Calculated properties

rhombohedral Pb<sub>4</sub>GdSb<sub>3</sub>O<sub>13</sub> (space group #160)
functional: DFT (r2SCAN)
ΔE<sub>hull</sub>: 0.0 meV per atom
cohesive energy per atom: 4.63 eV per atom
density ρ: 8.35 g cm⁻³
ΔH<sub>f</sub> (incl. SOC): -1.719 eV per atom

Rb2NaAmCl6 (space group C2/m)
functional: r2SCAN+rVV10
average volume per atom: 29.9 Å^3/atom

Y6Pt2Zn (space group Immm)
functional: DFT (r2SCAN)
density of states at the Fermi energy: 0.94 per eV per atom

monoclinic CrTiBr<sub>6</sub> (space group #15)
functional: r2SCAN+U+rVV10
maximum spin moment within an atomic sphere: 2.91 μ_B

monoclinic Ba<sub>3</sub>Ag<sub>4</sub>Sn<sub>2</sub> (space group #12)
functional: DFT (r2SCAN)
volume-specific absorption cross-section σ<sub>abs</sub>/V of a small sphere in H₂O (400–700 nm): 33 μm²/μm³
volume-specific absorption cross-section σ<sub>abs</sub>/V of a small sphere in H₂O (700–1350 nm): 5.6 μm²/μm³

monoclinic BaPt<sub>2</sub>As<sub>2</sub> (space group #12)
functional: DFT (r2SCAN)
volume-specific absorption cross-section σ<sub>abs</sub>/V of a small sphere in H₂O (400–700 nm): 10 μm²/μm³
volume-specific absorption cross-section σ<sub>abs</sub>/V of a small sphere in H₂O (700–1350 nm): 3.1 μm²/μm³

C15H11CrNO3 (space group P-1)
functional: r2SCAN+rVV10
formation energy from the elements: -0.17 eV per atom

monoclinic C<sub>14</sub>H<sub>12</sub>BrNO (space group #4)
functional: r2SCAN+rVV10 shifted to the HSE06 gap
photon energy at which the direct absorption coefficient reaches 1 μm⁻¹: 3.87 eV
theoretical optical absorption onset relative to E<sub>g</sub>: 0.10 eV
photon energy at which the direct absorption coefficient reaches 10 μm⁻¹: 3.95 eV
α at 589 nm (direct transitions only): 0.00 per μm
ideal solar cell efficiency η (thickness L = 0.5 μm, direct absorption): 0.1 %

La4RuZn (space group F-43m)
functional: DFT (r2SCAN)
remark: metallic, and in good metals electrons carry most of the heat
Pugh's ductility index (B/G): 3.75
P-wave velocity V<sub>P</sub>: 3.05 km/s
transverse sound velocity: 1.35 km/s
Debye velocity: 1.53 km/s
Debye temperature T<sub>D</sub>: 149 K
minimum lattice thermal conductivity κ<sub>min</sub>: 0.34 W/m·K

rhombohedral SrYTe<sub>2</sub> (space group #166)
functional: r2SCAN+rVV10
volume-specific absorption cross-section σ<sub>abs</sub>/V of a small sphere in H₂O (400–700 nm): 7.3 μm²/μm³
volume-specific absorption cross-section σ<sub>abs</sub>/V of a small sphere in H₂O (700–1350 nm): 25 μm²/μm³

Ag5SbS4 (space group Immm)
functional: DFT (r2SCAN)
m*<sub>DOS</sub> (electrons): 1.1 m₀
effective DOS N<sub>c</sub> (T = 300 K): 3e+19 cm⁻³
energy difference between the first and second conduction bands: 0.95 eV
valence-band hole effective mass: 0.28 m₀
valence-band density-of-states effective mass: 1.4 m₀
N<sub>V</sub> (300 K): 4e+19 cm⁻³

monoclinic La<sub>3</sub>Cu<sub>4</sub>Zn<sub>7</sub> (space group #12)
functional: DFT (r2SCAN)
La 5d contribution to N(E<sub>F</sub>) in states per eV per La atom: 1.08
La 4f contribution to N(E<sub>F</sub>) in states per eV per La atom: 0.11
Cu 3d contribution to N(E<sub>F</sub>) in states per eV per Cu atom: 0.085
Zn 3d contribution to N(E<sub>F</sub>) in states per eV per Zn atom: 0.008